{"compound": "Ti4Ta2C5", "space_group": "C2/m", "system": "(110) surface, 4.4 Å film", "method": "v2-sregTM", "density of states within about 0.2 eV of the Fermi level [states/eV per atom]": 0.631}
{"compound": "Au4PtY5", "space_group": "P4/mmm", "system": "(101) face, 3.5 Å film", "method": "r2SCAN", "density of states within about 0.2 eV of the Fermi level [states/eV per atom]": 1.315}
{"compound": "TiAl2", "space_group": "Pmmn", "method": "LDA", "density of states within about 0.2 eV of the Fermi level [states/eV per atom]": 0.721}
{"compound": "WSi", "system": "film, in (101) orientation,, about 11 Å thick, with C for the outermost Si", "method": "HSE06", "density of states within about 0.2 eV of the Fermi level [states/eV per atom]": 0.240}
{"compound": "V6Mo2Mn", "space_group": "C2/m", "system": "(001) surface, 6.3 Å film", "method": "HSE06", "density of states within about 0.2 eV of the Fermi level [states/eV per atom]": 0.521}
{"compound": "MgAg3Zn3", "system": "(0001) film, about 9 Å thick (on the ordered crystal's own axes), with Cu for the outermost Ag", "method": "HSE06", "remark": "doubtful", "density of states within about 0.2 eV of the Fermi level [states/eV per atom]": 0.419}
{"compound": "Sn2Au3Ge2", "space_group": "C2/m", "system": "(001) face, 18.7 Å film", "method": "vdW-DF3-opt2", "density of states within about 0.2 eV of the Fermi level [states/eV per atom]": 0.388}
{"compound": "fcc neptunium dihydride", "system": "(111) face, 11.8 Å film", "method": "rVV10", "remark": "not the ground state", "density of states within about 0.2 eV of the Fermi level [states/eV per atom]": 0.967, "spin polarisation near the Fermi level [%]": 64.29, "largest spin moment on one atom [μB]": 3.045}
{"compound": "Cu7Ag", "space_group": "I4/mmm", "method": "HSE06", "density of states within about 0.2 eV of the Fermi level [states/eV per atom]": 0.235}
{"compound": "CaAuIn2", "space_group": "Cmcm", "system": "(001) surface, 11.3 Å film", "method": "HSE06", "density of states within about 0.2 eV of the Fermi level [states/eV per atom]": 0.534}
{"compound": "MoYRa2O6", "space_group": "Fm-3m", "system": "(110) face, 6.0 Å film", "method": "HISS", "density of states within about 0.2 eV of the Fermi level [states/eV per atom]": 0.533}
{"compound": "InCo2Nb2", "space_group": "P4/mbm", "system": "(100) face, 7.0 Å film", "method": "HSE06", "density of states within about 0.2 eV of the Fermi level [states/eV per atom]": 0.527}